First-principles data

[r2SCAN] MgLa2GeO6 [R-3], As substituting for O, 1 in 18 (remark: doubtful): net spin moment of the cell = 0.125 μB, largest spin moment on one atom = 0.043 μB
[PBEsol] Mg2O7V2 [#12], neutral vacant O site (Va_O) (4-fold site), simulation box of 33 atoms: net spin moment of the cell = 2 μB, largest spin moment on one atom = 0.545 μB
[AM05] Al2Ga2In3P7 [#160], neutral vacant Ga site (VGa) (site 1 of 2), simulation box of 42 atoms (remark: doubtful: the moment doesn't fit the electron count, so bands are partly filled on this k-mesh): net spin moment of the cell = 0.555 μB, largest spin moment on one atom = 0.060 μB
[PBEsol] Mg3MoO6 [#148], Ta on the Mo site (TaMo) (site 1 of 2), 1 of 4 replaced: net spin moment of the cell = 1 μB, largest spin moment on one atom = 0.068 μB